According to r2SCAN, MgFe3Rh4 (R-3m) has a D(EF) of 0.30 per eV per atom.